We ran r2SCAN+rVV10//rev-vdW-DF2 on the reaction Co(tmeda)Cl2(g) + 16/3 SiH2I2(g) → CoSi2(s) + tmeda(g) + 8/3 SiI4(g) + 2/3 SiHCl3(g) + 5 H2(g) (tmeda: tetramethylethylenediamine) (remark: this method missed its lab check, putting depositions too far uphill) and found that its reaction energy from total electronic energies is -1.70 eV, its ΔG_rxn (200 °C, each gas at 1 bar) is -2.95 eV, its ΔG_rxn (300 °C, each gas at 1 bar) is -3.17 eV and its ΔG_rxn (400 °C, each gas at 1 bar) is -3.39 eV. When the band of the bend of OH bonded to Hf and Si (mixed with the Si-O stretch of OH bonded to Si; motion of the slab's own bonds; one mode per cell) at the reacting site after the step O-H* + Hf(OMe)4 → O-Hf(OMe)3* + MeOH on Q³ α-cristobalite SiO2(101) surface (4.9 SiOH nm⁻²) (A_cell = 1.6 nm²) is calculated with r2SCAN+rVV10 (remark: not checked against measurements; the product may have lower forms), the out-of-plane IR intensity per cell is 110 km/mol. When a K interstitial defect in α-silicon nitride is calculated with r²SCAN (remark: this charge state isn't settled), the closest potassium–nitrogen distance, charge state -1 is 2.44 Å. We ran r2SCAN+rVV10+SOC on H substituting for S in free-standing monolayer 1T-SnS2 (remark: such values missed their lab check) and found that its (0/+1) charge transition level above the VBM is 1.48 eV, its (0/+1) charge transition level below the CBM is 0.48 eV, its (+1/0) transition level referenced to vacuum is -5.64 eV, its (−1/0) charge transition level above the VBM is 2.00 eV, its (−1/0) charge transition level below the CBM is -0.04 eV and its (0/-1) transition level referenced to vacuum is -5.11 eV. When an excess Mo atom in non-crystalline TaB2 (starting positions at the largest voids, after relaxation, mean over sites) is calculated with r²SCAN (remark: not checked against measurements; a learned potential made the glass), the solution energy referenced to bulk Mo is 0.45 eV. We ran r²SCAN on Pca2₁ HfO2 with In on 6.25% and Ta on 6.25% of the cation sites (zero stress, single Hf28In2Ta2O64 SQS, single domain, axis 1 ∥ long axis, axis 3 ∥ P (fluorite reference)) (remark: not checked against measurements) and found that its d33 is -1.6 pm/V, its d31 is -5.0 pm/V, its d32 is -1.4 pm/V, its d15 is -3.7 pm/V, its d24 is 6.6 pm/V and its effective thin-film piezoelectric constant d33,f, clamped in plane, along c is -3.33 pm/V. When the aqueous cleavage of the Si-N bond of Si(NHSiH3)2(OH)-NHSiH3 (a cluster model of silicon nitride) by water (helped by ethylenediamine) (3 further explicit waters, etchant at 1 mol/L, associative path) is calculated with r2SCAN-D4/SMD//B3LYP-D4 (remark: this method missed its lab check), the ΔG of the reactant complex vs. separated reactants (25 °C) is 6.0 kJ/mol, the ΔG of TS1 for Si-O bond formation at 25 °C with respect to the separate reactants is 60.0 kJ/mol, the Gibbs free energy of the first intermediate (adduct) relative to the separated reactants at 25 °C is 49.7 kJ/mol, the G_rel of intermediate 2 (adduct, 25 °C, reference: reactants at infinite separation) is 39.5 kJ/mol, the Gibbs free energy of TS3 (H transfer) relative to the separated reactants at 25 °C is 52.2 kJ/mol and the Int3 adduct free energy vs. free reactants (25 °C) is 26.0 kJ/mol. When a Cr substitutional on Hf in monoclinic hafnium oxide (spin magnetic moments of 2 and 1 μB in charge states +2 and +1, respectively) is calculated with HSE (remark: the same atoms are lower as another defect; from an extrapolated curve; such values missed their lab check), the relaxation energy in charge state +2, from the equilibrium geometry of charge state +1 is 1.01 eV and the Huang–Rhys factor S for relaxation in charge state +2 from the geometry of charge state +1 is 34.